Zn4TeSe3 (#215); r2SCAN+rVV10; lattice thermal conductivity along a at 300 K by the Boltzmann equation in r2SCAN 13.95 W/(m K); lattice thermal conductivity along b at 300 K by the Boltzmann equation in r2SCAN 13.95 W/(m K); lattice thermal conductivity along c at 300 K by the Boltzmann equation in r2SCAN 13.95 W/(m K); free path beyond which half of the heat is carried at 300 K by the Boltzmann equation in r2SCAN 173.5 nm; mean lattice thermal conductivity with one isotope of each element at 300 K by the Boltzmann equation in r2SCAN 14.51 W/(m K); share of the heat-carrying phonons' scattering that is by four-phonon collisions at 300 K by the Boltzmann equation in r2SCAN 17.0 %